{"compound": "Ta2O5 in non-crystalline form", "system": "one He atom", "method": "transition-state theory on PBE0-D3(BJ) on r2SCAN+rVV10 geometries", "remark": "not checked against measurements; a learned potential made the glass; uncertain by an order of magnitude or more; a real film may be far more permeable; in some cells the barrier is only a lower bound for its path", "5-cell median of log₁₀ permeability at 25 °C in the dilute limit, with permeability in mol·m/(m²·s·Pa)": -26.9, "5-cell median of log₁₀ permeability at 200 °C in the dilute limit, with permeability in mol·m/(m²·s·Pa)": -21.9, "5-cell median of log₁₀ permeability at 400 °C in the dilute limit, with permeability in mol·m/(m²·s·Pa)": -19.4}